Computed values

Ti4CoCu3 (I4mm, no. 107) by DFT-PBEsol → elastic constant C33 191.5 GPa, elastic constant C44 90.27 GPa, polycrystalline Poisson's ratio ν (Hill average) 0.324, polycrystalline longitudinal sound velocity 5.862 km/s, polycrystalline shear wave velocity 2.991 km/s, θ_D from elastic constants 418.4 K
ScAuGa (P63/mmc, no. 194) by DFT-PBEsol → elastic constant C33 111.9 GPa, elastic constant C44 48.49 GPa, polycrystalline Poisson's ratio ν (Hill average) 0.296, polycrystalline longitudinal sound velocity 4.298 km/s, polycrystalline shear wave velocity 2.313 km/s, θ_D from elastic constants 294.9 K
Sc2Ti2Sn2O (I4/mmm, no. 139) by DFT-PBEsol → elastic constant C33 204.2 GPa, elastic constant C44 25.29 GPa, polycrystalline Poisson's ratio ν (Hill average) 0.359, polycrystalline longitudinal sound velocity 5.120 km/s, polycrystalline shear wave velocity 2.404 km/s, θ_D from elastic constants 308.3 K
Co2ZnSn4 (R-3m, no. 166) by DFT-PBEsol → elastic constant C33 180.1 GPa, elastic constant C44 49.32 GPa, polycrystalline Poisson's ratio ν (Hill average) 0.290, polycrystalline longitudinal sound velocity 4.410 km/s, polycrystalline shear wave velocity 2.398 km/s, θ_D from elastic constants 300.0 K
CaMg4Au2 (P42/mnm, no. 136) by DFT-PBEsol → elastic constant C33 82.86 GPa, elastic constant C44 37.60 GPa, polycrystalline Poisson's ratio ν (Hill average) 0.305, polycrystalline longitudinal sound velocity 3.869 km/s, polycrystalline shear wave velocity 2.049 km/s, θ_D from elastic constants 244.6 K
Co3ZnGa2 (P4/mmm) by DFT (r2SCAN) → elastic constant C33 286.3 GPa, elastic constant C44 134.3 GPa, polycrystalline Poisson's ratio ν (Hill average) 0.276, polycrystalline longitudinal sound velocity 6.012 km/s, polycrystalline shear wave velocity 3.342 km/s, θ_D from elastic constants 491.7 K
Zr4TiN5 (I4/m, no. 87) by DFT-PBEsol → elastic constant C33 582.5 GPa, elastic constant C44 127.3 GPa, polycrystalline Poisson's ratio ν (Hill average) 0.250, polycrystalline longitudinal sound velocity 8.297 km/s, polycrystalline shear wave velocity 4.793 km/s, θ_D from elastic constants 704.8 K
PdNi2Zn3 (P4/mmm) by DFT-PBEsol → elastic constant C33 192.5 GPa, elastic constant C44 112.6 GPa, polycrystalline Poisson's ratio ν (Hill average) 0.327, polycrystalline longitudinal sound velocity 5.229 km/s, polycrystalline shear wave velocity 2.652 km/s, θ_D from elastic constants 384.1 K
Ba2RhAgN (P4/mmm, no. 123) by DFT-PBEsol → elastic constant C33 258.0 GPa, elastic constant C44 19.40 GPa, polycrystalline Poisson's ratio ν (Hill average) 0.298, polycrystalline longitudinal sound velocity 3.881 km/s, polycrystalline shear wave velocity 2.080 km/s, θ_D from elastic constants 238.8 K
La3MnInS7 (P63, no. 173) by DFT-PBEsol (remark: not the ground state) → elastic constant C33 58.74 GPa, elastic constant C44 29.85 GPa, highest zone-center phonon frequency of the computed cell 354.7 cm^-1, highest spin magnetic moment among all atomic sites 4.175 μ_B, polycrystalline Poisson's ratio ν (Hill average) 0.292, polycrystalline longitudinal sound velocity 4.247 km/s
Y3Sc2Sb3 (P63/mcm, no. 193) by DFT-PBEsol → elastic constant C33 148.2 GPa, elastic constant C44 41.51 GPa, polycrystalline Poisson's ratio ν (Hill average) 0.250
TaNb4Ru5 (P4/m) by DFT-PBEsol → elastic constant C33 391.5 GPa, elastic constant C44 73.07 GPa, polycrystalline Poisson's ratio ν (Hill average) 0.383, polycrystalline longitudinal sound velocity 5.486 km/s, polycrystalline shear wave velocity 2.392 km/s, θ_D from elastic constants 322.3 K
Mg3Y3RhPd2 (P-62m, no. 189) by DFT-PBEsol → elastic constant C33 100.8 GPa, elastic constant C44 35.57 GPa, polycrystalline Poisson's ratio ν (Hill average) 0.353, polycrystalline longitudinal sound velocity 4.455 km/s, polycrystalline shear wave velocity 2.124 km/s, θ_D from elastic constants 258.7 K
Pt4Zn3Ga (I4/mmm) by DFT-PBEsol → elastic constant C33 264.7 GPa, elastic constant C44 77.86 GPa, polycrystalline Poisson's ratio ν (Hill average) 0.336, polycrystalline longitudinal sound velocity 4.446 km/s, polycrystalline shear wave velocity 2.209 km/s, θ_D from elastic constants 305.5 K
NbW4Mo5 (P4/mmm, no. 123) by DFT-PBEsol → elastic constant C33 509.9 GPa, elastic constant C44 119.8 GPa, polycrystalline Poisson's ratio ν (Hill average) 0.294, polycrystalline longitudinal sound velocity 5.822 km/s, polycrystalline shear wave velocity 3.143 km/s, θ_D from elastic constants 417.4 K
WRuCu2 (P4/mmm, no. 123) by DFT (r2SCAN) → elastic constant C33 272.5 GPa, elastic constant C44 125.7 GPa, polycrystalline Poisson's ratio ν (Hill average) 0.360, polycrystalline longitudinal sound velocity 5.125 km/s, polycrystalline shear wave velocity 2.396 km/s, θ_D from elastic constants 339.9 K